DFT results

crystal	system	method	remark	shortest bond from adsorbate Cl to surface Ir [Å]
SiH3Cl adsorbed on Ir(111), with a quarter layer of O in fcc hollows (2×2)	coverage 0.98 per nm², intact	rev-vdW-DF2	at best metastable, as a reacted form is lower in r2SCAN+rVV10	2.58